At the GGA-PBE level, K2LuCuI6 (space group Fm-3m) shows a mean atomic volume of 40 Å³ per atom.
According to LAK, InAl2P2As (space group P3m1) has an elastic constant C13 of 37.24 GPa, an elastic constant C33 of 161.3 GPa, an elastic constant C44 of 40.84 GPa, a VRH Poisson's ratio of 0.250, a theoretical Vickers hardness (H_v, empirical model) of 6.891 GPa and a longitudinal wave velocity of the polycrystalline aggregate of 6.176 km s⁻¹.